| Formula | Symmetry | Case | Theory | Remark | Result |
|---|---|---|---|---|---|
| reaction Ru(hfac)2* + O* → Ru(CF3C(O)CC(CF3)O)(hfac)* + OH* on Ru(0001) | - | hfac: hexafluoroacetylacetonate | harmonic transition-state theory on rev-vdW-DF2 | this method missed its lab check on barriers | log10 of the forward rate constant in site⁻¹ s⁻¹ at 200 °C and unit coverages -7.1; log10 of the forward rate constant in site⁻¹ s⁻¹ at 300 °C and unit coverages -3.5; log10 of the forward rate constant in site⁻¹ s⁻¹ at 400 °C and unit coverages -1.0; 300 °C reverse rate constant per site at unit coverages, log10(k/s⁻¹) 2.8 |
| a 3-atom Ta cluster on a free monolayer of MoS2, with one top S in 16 missing | - | lowest flat-lying form | r²SCAN+rVV10 | the flat form isn't level | minimum intra-cluster Ta-Ta bond length 2.51 Å; nearest-neighbor distance to a surface S atom 2.38 Å; sum of the Bader charges of the cluster atoms 1.78 e; Σm_Hirshfeld over the cluster atoms (spin only) 0.8 μB; adhesion energy relative to the free cluster frozen in its supported geometry (positive = bound) 8.24 eV |
| the gas-phase dissociative ionization e⁻ + Te(OH)2 → Te(OH) + OH⁺ + 2 e⁻ | - | - | PBE0-D3(BJ)//ωB97X-D3(BJ) | not checked against measurements | E_th (thermochemical, 0 K) 15.73 eV |
| a-TiO2 slab with 4.1 surface OH per nm² | - | reaction Ru(tmm)(CO)3 → Ru(tmm)(CO)2* + CO (Ru(tmm)(CO)3 = tricarbonyl(trimethylenemethane)ruthenium) at a full inhibitor layer of butylphosphonic acid (bound by BuPO3H2 + OH* → PC4H10O3* + H2O; 3.4 per nm²), less one molecule per cell,, lateral cell area: 1.46 nm² | optB88-vdW//r²SCAN+rVV10 | not checked against measurements; one patch of a glass that a learned potential made; the reference layer relaxed to a lower form | reaction energy before product desorption, relative to the separated reactants 1.82 eV; E(separated products) − E(separated reactants) 1.99 eV |
| substitutional Cl on the O site in amorphous In-Zn-O (In:Zn = 1:1) | - | Fermi energy set to the CBM, with respect to ½Cl2 and ½O2 | DD-PBE0 | a learned potential made the glass; not checked against measurements; some sites trap no further electrons | site-to-site variation (standard deviation) of ΔH_f for the defect with charge +1 0.36 eV |
| interstitial O2 in an amorphous In–Ga–Zn oxide with atomic ratio In:Ga:Zn = 3:2:1 | - | at the edge of a void, where it stays an S = 1 O2 molecule at net charge 0, neither O attached to a metal atom | DD-PBE0 | a learned potential made the glass; not checked against measurements, and a related check on crystals missed; one site in one model; includes a lasting rearrangement of the glass | E_CBM - E(0/2−) 0.40 eV; E_CBM - E(1−/2−) 0.66 eV |
| amorphous SiO2 with Si-bound CH3 groups at an areal density of 4.1 nm⁻² | - | reaction SiMe3(NMe2) → SiMe3* + NMe2* (opening one of the surface's Si-O bonds; SiMe3(NMe2) = (dimethylamino)trimethylsilane), lateral cell area 1.45 nm², under 10 Pa of gas | transition-state theory on ωB97M-V//r²SCAN+rVV10 | r2SCAN+rVV10 missed its lab check on sticking probabilities; a higher saddle may lie on the way; an unconfirmed saddle; may include the release of crowding strain; one patch of a glass that a learned potential made; the slab may have a lower form; with estimated vibrations | Arrhenius E_a of the reaction from the adsorbed state at 250 °C 1.49 eV; log k (base 10, k in s⁻¹) for the surface reaction from the adsorbed state at 250 °C -3.4; log10(k_rev/s⁻¹) at 250 °C 12.2; log10 of the site-normalised forward rate (s⁻¹) at 250 °C, reverse step neglected -10.7 |
| gas-phase reaction HfCp2Me2 + H2O → HfCpMe2(OH) + CpH | - | - | PBE0-D3(BJ) | - | modulus of the imaginary harmonic frequency of the transition structure 1016 cm-1; breaking O-H bond length in the transition state 1.313 Å; breaking Hf-C bond length in the transition state 3.763 Å; forming C-H bond length in the transition state 1.329 Å; forming Hf-O bond length in the transition state 2.080 Å |
| Al(Me-amd)I2* → AlI2* + Me-amd* on Al/Co-terminated CoAl(110) | - | Me-amd: N,N'-dimethylacetamidinate | harmonic transition-state theory on rev-vdW-DF2 | this method missed its lab check on barriers; close to its periodic image, so may depend on the cell's size; only an estimate, as no saddle converged; further bonds break past the saddle | log10 of the reaction probability per gas-surface collision at 300 °C -0.3 |
| H-loss channel forming SiH3CH⁻ in DEA to gaseous CH2SiH3 | - | parent molecule: silylmethyl radical | ωB97M-V//ωB97X-D3(BJ) | not checked against measurements | E_th (thermochemical, 0 K) 3.25 eV |
| V_O–2H complex near the interface of a-Al2O3 on a-InGaZnO4 | - | 2.0 Å into the a-Al2O3 from interface 1 | HSE06 hybrid DFT | one site in one model; one charge is only metastable; the passivant doesn't stay bonded at the defect; includes a wider rearrangement of the stack; an unsure charge correction; its depth differs with its charge; this method missed its lab check | E_t − E_v (+4/+2), a-InGaZnO4 2.72 eV |
| (011) surface of non-polar orthorhombic (Pbcn) Hf0.5Zr0.5O2 | - | with water at a chemical potential of -1.5 eV from a free molecule's energy at 0 K, lowest termination found | r²SCAN+rVV10 | not checked against measurements | surface energy 1.94 J/m²; water coverage 0 H2O per nm² |
| substitutional Si_(1−x)Ga_x (Fd-3m, x = 3.12%, [Ga] = 1.5×10²¹ cm⁻³) | - | periodic charge-neutral doping, pristine r2SCAN lattice constants, SOC not included | LAK on r²SCAN geometries | not checked against measurements | hole–dopant scattering potential (rms matrix element × cell volume) for states 0.82 Å⁻¹ apart and 0.32 eV from the band edge 100 eV Å³ |
| 4H-SiC | - | substitutional tin impurity at the silicon site, polytype 4H, site Si_h, defect charge q = 0, defect conc. 1E20/cm3, directional avg. | r²SCAN + T-matrix and Boltzmann transport | this method missed its lab check | lattice thermal conductivity reduction at room temperature 61 %; Δ(1/κ) at room temperature 3.6 m K/kW |
| hexagonal Ga1 N1 | P63mc, No. 186 | wurtzite, (11-22)[11-2-3] shear, all other stress components relaxed | r2SCAN meta-GGA | this method missed its lab check | ideal shear strength τ_max (first peak of true stress vs. strain) 22.3 GPa; theoretical shear strength normalised by the shear modulus 0.175 |
| a-InGaZnO4 model prepared by cooling at 270 K/ps | - | 24 Ga atoms, pristine structure from quench run 6 | r²SCAN with semicore states | such values missed their lab check; a learned potential made the glass | mean abs(C_Q) of Ga-71 over all sites 17.9 MHz; mean absolute ⁷¹Ga C_Q of the 18 GaO4 sites 18.9 MHz; mean absolute ⁷¹Ga C_Q of the 5 GaO5 sites 16.8 MHz |
| O vacancy with added H near the amorphous HfO2/amorphous InGaZn4O7 interface | - | 1.8 Å into the a-HfO2 from interface 1 | HISS | one site in one model; the defect moves or rebonds away from this site; a lower structure may be missing; includes a wider rearrangement of the stack; not checked against measurements | detachment energy of hydrogen as a free atom, with the charge state staying at +2 -0.29 eV |
| amorphous In-Ga-Zn-O (In:Ga:Zn = 2:3:1) | - | O atom (bonded to 1 In and 2 Ga; 2.86 Å from the defect) at an O vacancy holding one H (charge -1; as H on metal; the missing O was bonded to 2 In, 1 Ga and 1 Zn; nearest metals In at 1.5 Å, In at 1.8 Å, In at 2.6 Å, In at 2.8 Å and Ga at 3.4 Å) | LAK on r²SCAN geometries | such values missed their lab check; a learned potential made the glass; metals trap two of the electrons, and in HSE06 such forms are almost never as stable as charge +1 | ¹⁷O C_Q 4.24 MHz |
| a-In-Ga-O (cation ratio In:Ga = 1:1) | - | O atom (of a hydroxyl; neighbours In at 2.18 Å (which has 6 O), In at 2.22 Å (6 O), In at 2.38 Å (7 O); H at 0.980 Å; 0.98 Å from the defect) at interstitial H (charge +1; as a hydroxyl; nearest metals In at 2.6 Å, In at 2.7 Å, In at 2.7 Å, In at 3.0 Å and Ga at 3.0 Å), convolved with a 1 eV broadening function, energies calibrated on the observed peak of ZnO | r²SCAN with half a core hole | such values missed their lab check; a learned potential made the glass; includes a lasting rearrangement of the glass | E_onset (O K-edge, σ = 0.25 Mb) 533.50 eV; O K-edge absorption centroid position in the 528–548 eV window 539.70 eV; position of the 1st of 2 absorption peaks at the O K edge 535.5 eV; position of the 2nd of 2 oxygen K-edge absorption peaks 539.7 eV |
| F on O's site in a stack of monoclinic HfO2(001) between TaC(001) electrodes | - | 8.9 Å from the electrode's outer plane at interface 1, in the monoclinic HfO2, at a site bonded to 3 Hf, 7.5×10¹³ per cm² | HSE06 hybrid DFT | one site in one model | stable charge state for E_F at the electrode Fermi level 1 e; Bader electrons gained by the electrode from the defect 0.36; shortest bond length of the F atom, to Hf 2.16 Å; Bader charge of the F atom -0.82 e |
| otherwise H-covered Si(001)-2×1 with rebonded SB steps | - | reaction SiH3CH3(g) → SiH2CH3* + H* (dissociative adsorption) at the two atoms of the upper terrace's last dimer (bare Si and bare Si), 4.73 nm² cell | transition-state theory on HSE06-D3(BJ)//r²SCAN+rVV10 with a ωB97M-V cluster correction | r2SCAN+rVV10 missed its lab check on barriers | log10 of the reaction rate per free site in s⁻¹ from the gas at 1 Torr and 400 °C 2.3; log10 of the reaction rate per free site in s⁻¹ from the gas at 1 Torr and 600 °C 2.2; log10 of the reaction rate per free site in s⁻¹ from the gas at 1 Torr and 800 °C 2.2; log10 of the reaction rate per free site in s⁻¹ from the gas at 1 Torr and 1000 °C 2.2; lg(k/s⁻¹), adsorbed state → TS, at 400 °C 10.2; lg(k/s⁻¹), adsorbed state → TS, at 600 °C 10.6 |
| gaseous SiHF3 | - | - | PBE0-D3(BJ) | - | permanent dipole moment 1.34 D; energy of the highest-lying occupied molecular orbital -11.26 eV; calculated frontier orbital energy gap 11.25 eV; zero-point vibrational correction 47.0 kJ mol⁻¹; standard molar entropy at 298 K 278 J/(mol K); harmonic ν̃ of the most intense IR band 992 cm-1 |
| one As atom filling a single Si vacancy in the top atomic layer of the Si-terminated (011) facet of IrSi | - | indices refer to a cell with b < a < c | RPBE on rescaled rev-vdW-DF2 geometries | the same calculation in rev-vdW-DF2 missed its lab check on pure metals | substitution energy E_sub with AsH3 gas minus 3/2 H2 as the As reservoir and solid Si as the Si reservoir -0.33 eV |
| oxygen vacancy in amorphous In–Ga–O (In:Ga = 1:2) | - | simulation cell of 180 atoms, sample ID 7 | HSE06 (relaxed in HSE06) + transition-state theory with r²SCAN prefactors | a learned potential made the glass; not checked against measurements | log10 of the defect diffusivity in cm²/s, charge +2, 100 °C -27.6; log10 of the defect diffusivity in cm²/s, charge +2, 200 °C -21.9; log10 of the defect diffusivity in cm²/s, charge +2, 300 °C -18.2; log10 of the defect diffusivity in cm²/s, charge +2, 400 °C -15.6 |
| Si0.5Ge0.5(100)-(2×1), with one H on each dimer atom | - | reaction Si-H* + PCl3 → Si-Cl* + PHCl2, 1.22 nm² cell, gas at 10 Pa | transition-state theory on r²SCAN+rVV10 | this method missed its lab check on sticking probabilities; one random arrangement of the alloy; the saddle covers only part of the step; with estimated vibrations | log10 of the site-normalised net rate (s⁻¹) at 150 °C, parallel reactions not considered -11.8; log10 of the site-normalised net rate (s⁻¹) at 250 °C, parallel reactions not considered -9.6; log10 of the site-normalised net rate (s⁻¹) at 350 °C, parallel reactions not considered -8.0; log10 of the site-normalised net rate (s⁻¹) at 450 °C, parallel reactions not considered -6.8 |
| transition state for gas-phase ligand exchange between NbCl5 and SiH2I2 to give NbCl4I and SiH2ClI | - | singlet reaction channel | ωB97X-D3(BJ) | - | forming Si–Cl bond length 2.29 Å; Mayer bond order between the bond-forming Si and Cl atoms 0.70 |
| c-In2O3 | - | substitutional sodium impurity at the indium site, net charge 0, at the In lattice position having 6 O atoms 2.13 to 2.23 Å away | r2SCAN meta-GGA | such values missed their lab check | oxygen 1s initial-state chemical shift in binding energy, referenced to the perfect lattice and averaged over the 2 atoms in the lower-valued of 2 distinct sets lying 2.2 Å from the centre of the defect -0.46 eV; average initial-state O 1s core-level shift (CLS, binding-energy scale) from pristine bulk for 2 atoms in the shell 2.2 Å from the defect center, higher in value of the shell's 2 environments 1.63 eV; average change in oxygen 1s binding energy from its perfect-crystal value for 2 atoms 2.3 Å from the defect center (initial-state approximation) -0.76 eV; average change in oxygen 1s binding energy from its perfect-crystal value for 2 atoms 3.7 Å from the defect center (initial-state approximation) -0.17 eV; average change in oxygen 1s binding energy from its perfect-crystal value for 2 atoms 4.2 Å from the defect center (initial-state approximation) 0.39 eV |
| Si substituting for Ni at the (110) twin boundary in MnP-type NiSi | - | 2.94 solute atoms per nm² | r2SCAN meta-GGA | - | minimum Si-Ni internuclear distance 2.35 Å; min. Si-Si interatomic distance, d_min 2.42 Å; q_Bader(Si solute) 0.04 e; expansion normal to the boundary relative to the clean boundary 0.12 Å |
| organosilicate glass (SiCOH) with CH3/Si = 2/3 (Si27C18O45H54 model) | - | reaction Si-CH3 + H2S → Si-SH + CH4 of one molecule with one Si-CH3 bond, single site chosen for a low-energy transition state: bond length 1.84 Å, Si under attack with 3 O and 1 C neighbors, departing C with 3 H and 1 Si neighbors and angles to the bond of 109°, 112° and 112° | rev-vdW-DF2 on r²SCAN+rVV10 geometries | not checked against measurements; the glass is a bond-switching model | ΔE(free molecule + empty glass → pre-reaction complex) -0.23 eV |
| clean Si(001)-2×1, with one Sb atom just under the site | - | reaction SiH2Cl2(g) → SiHCl2* + H* (dissociative adsorption) at the two atoms of one dimer (bare Si and bare Si), 2.36 nm² cell | r²SCAN+rVV10 | not checked against measurements | E_ads before reaction (negative = bound) -0.40 eV; reaction energy with the separated reactants as the zero of energy, to the product -2.19 eV |
| amorphous In-Ga-Zn-O (In:Ga:Zn = 1:4:1) | - | O atom (bonded to 1 In and 2 Ga; 3.47 Å from the defect) at an O vacancy holding two H (charge 0; as two H on metals; the missing O was bonded to 1 In and 2 Ga; nearest metals Ga at 2.1 Å, Ga at 2.4 Å, In at 2.5 Å, Ga at 2.9 Å and Ga at 3.3 Å) | LAK on r²SCAN geometries | such values missed their lab check; a learned potential made the glass | ¹⁷O C_Q 3.68 MHz |
| amorphous In-Ga-Zn-O (In:Ga:Zn = 1:3:6) | - | O atom (bonded to 1 In, 1 Ga and 2 Zn; 3.74 Å from the defect) at an O vacancy holding one H (charge +1; as H on metal; the missing O was bonded to 1 In, 2 Ga and 1 Zn; nearest metals Ga at 1.8 Å, Zn at 1.9 Å, In at 2.6 Å, Ga at 2.9 Å and Ga at 3.3 Å) | r2SCAN meta-GGA | not checked against measurements; a learned potential made the glass; includes a lasting rearrangement of the glass; without the cell's charged background, about 0.2 eV higher per unit of positive charge; with the core hole its sign may differ | O 1s binding energy shift without final-state effects, relative to the O average in the defect-free film 0.48 eV; O 1s BE shift (initial state only, same atom, defective minus pristine) 0.02 eV |